According to r²SCAN, As4 Ba3 Mg2(010) surface (C2/m) (9.1 Å thick film) has a surface energy of 0.78 J/m².

According to LDA, the (010) surface of Ba4AsSe2 (Cmcm) (15.1 Å film) (remark: doubtful: it includes the strain energy of another functional's geometry) has a surface energy of 0.65 J/m².

According to GGA-PBEsol, Ru4 V5 W1(110) surface (P4/mmm) (8.5 Å thick film) has a surface energy of 2.83 J/m².

According to GGA-PBEsol, K1 Rh1 Se2(11-20) surface (R3m) (3.8 Å thick film) has a surface energy of 0.57 J/m².

At the BLYP level, Au1 Si2 Y2(100) surface (P4/mbm) (6.8 Å thick film) (remark: doubtful: it includes the strain energy of another functional's geometry) shows a surface energy of 0.81 J/m².

According to PET-OMAD-S (machine-learned potential), As1 Ge1 Ru2 Sr1(100) surface (I4mm) (6.3 Å thick film) has a surface energy of 1.65 J/m².

According to GGA-PBEsol, Fe4 Ni1 Pt1(110) surface (Pmmm) (8.3 Å thick film) (remark: doubtful) has a surface energy of 2.29 J/m².

At the LDA level, Zn3 Zr1(0001) surface (P63/mmc) (6.5 Å thick film) (remark: doubtful: it includes the strain energy of another functional's geometry) shows a surface energy of 1.77 J/m².